Simulation summary

Tl2MnCr2Se6 [C2/m] by r2SCAN -> μ_0M_s 0.39 T, degree of spin polarisation at the Fermi energy 76 %